* CoPtSi4 in R-3m, no. 166: r2SCAN+rVV10 density of states within about 0.4 eV of the Fermi level 0.189 states/eV per atom
* ordered TiSi0.875Ge0.125 in C2/m, no. 12, neutral H interstitial, 32-atom cell: DFT (PBEsol) density of states within about 0.4 eV of the Fermi level 0.577 states/eV per atom
* ZrTa2Si6 in C222, no. 21, neutral Zr vacancy, 36-atom cell: DFT (PBE) density of states within about 0.4 eV of the Fermi level 0.292 states/eV per atom
* Mn3ZnCo2Ga2N2 in Fmmm, no. 69: DFT (PBE) (remark: doubtful) density of states within about 0.4 eV of the Fermi level 0.799 states/eV per atom, spin polarisation near the Fermi level 21.14 %, largest spin moment on one atom 2.285 μB
* Nb4TaVC2N4 in Cm, no. 8: DFT (r2SCAN) density of states within about 0.4 eV of the Fermi level 0.467 states/eV per atom, energy of mixing from Nb2VCN2 and Nb2TaCN2 in the Amm2 structure 0.278 meV/atom
* TaNb2N3 in P-6m2, W substituting for Ta, 1 in 4: DFT (PBE) density of states within about 0.4 eV of the Fermi level 0.096 states/eV per atom
* TbLaCo4 in F-43m, Y substituting for Tb, 1 in 4: DFT (PBEsol) density of states within about 0.4 eV of the Fermi level 1.961 states/eV per atom, spin polarisation near the Fermi level -59.08 %, net spin moment of the cell 26.41 μB, largest spin moment on one atom 5.845 μB
* PaIr3 in P4/mmm, no. 123, substitutional Ru impurity at the Ir site (site 2 of 2), under +2.4% of biaxial strain in the (001) plane, 1 in 24: DFT (r2SCAN) density of states within about 0.4 eV of the Fermi level 0.529 states/eV per atom
* NiAs-type platinum monobismuthide, substitutional Pb impurity at the Bi site, 1 in 16: DFT (PBE) density of states within about 0.4 eV of the Fermi level 0.449 states/eV per atom
* TaWCN in Pmm2, no. 25, neutral N on the C site, 32-atom cell: DFT (r2SCAN) density of states within about 0.4 eV of the Fermi level 0.074 states/eV per atom
* Zr3Ru2WSi3 in Amm2, no. 38: DFT (PBEsol) density of states within about 0.4 eV of the Fermi level 0.396 states/eV per atom
* Hf3Nb2C5 in C2/m, neutral Nb vacancy, 30-atom cell: DFT (PBEsol) (remark: doubtful: it relaxed to a cell whose proportions differ from the given one's by over 8%) density of states within about 0.4 eV of the Fermi level 0.311 states/eV per atom